Computed values

La2YB3N6 in P-1
functional: HSE06
calculated band gap: 3.20 eV

TiP-type AsHf in P6<sub>3</sub>/mmc
functional: r2SCAN
density: 10.65 g/cm³
energy above competing phases: -192 meV/atom
cohesive energy: 5.77 eV/atom
states at Fermi level: 0.29 per eV per atom